First-principles data

Ni8Cu2Au (No. 12) was studied in optPBE-vdW (remark: doubtful: it includes the strain energy of another functional's geometry), where its E_mix (ref. Ni8Cu3 and Ni8Au3, both C2/m) equals -2.208 meV atom⁻¹.